Calculated properties

compound  space group  case  theory  remark  ¹⁷⁷Hf Fermi contact hyperfine interaction [MHz]  axial part (A∥ − A_iso)/2 of the ¹⁷⁷Hf hyperfine tensor [MHz]
HfO2  Pca21  Ta on Hf's site next to interstitial H, charge -1, spin 1/2, about C1 symmetry, nucleus: Hf with 7 O at 2.04 to 2.25 Å, 3.4 Å from the atom with the most spin  HSE06 hybrid DFT  hardly checked against measurements for such a metal; the electron may be partly the host's own; the isotropic part lacks core polarization  20.4  -0.58
hafnium zirconate (HfZrO4)  Pc  Ta_Hf-La_Hf, polar orthorhombic phase, Hf and Zr in alternate (001) planes, charge -1, spin 1/2, about C1 symmetry, nucleus: Hf with 7 O at 2.04 to 2.27 Å, 5.11 Å from the atom with the most spin  PBEsol on HSE06 geometries  hardly checked against measurements for such a metal; the isotropic part lacks core polarization  2.18  0.05
β-Ga2O3  C2/m  Fe on Ga's site next to Hf on Ga's site, charge +1, spin 5/2, on the Ga site with 6 O at a mean 2.00 Å and the Ga site with 6 O at a mean 2.00 Å, about C1 symmetry, nucleus: Hf with 6 O at 2.01 to 2.15 Å, part of the defect, 3.13 Å from the atom with the most spin  r²SCAN on HSE06 geometries  hardly checked against measurements for such a metal; the isotropic part lacks core polarization  1.72  0.13
hafnon (hafnium(IV) silicate)  -  Si_Hf-Si_Hf, charge +2, spin 1, about C1 symmetry, nucleus: Hf with 8 O at 2.08 to 2.33 Å, 4.01 Å from the atom with the most spin  PBEsol on HSE06 geometries  the isotropic part lacks core polarization  -7.03  -0.20
alpha-aluminium oxide  R-3c  Hf_Al-Ga_Al, charge 0, spin 1/2, about C3 symmetry, nucleus: Hf with 6 O at 2.04 to 2.09 Å, part of the defect, 2.67 Å from the atom with the most spin  HSE06 hybrid DFT  hardly checked against measurements for such a metal; this charge is never the stable one; the orbital term is left out, and may be large; the isotropic part lacks core polarization  37.0  5.90
α-quartz germanium oxide  P3_121  Hf_Ge, charge +1, spin 1/2, about C1 symmetry, nucleus: Hf with 4 O at 1.90 to 2.11 Å, part of the defect, 2.11 Å from the atom with the most spin  PBEsol on HSE06 geometries  the isotropic part lacks core polarization  -21.7  -0.32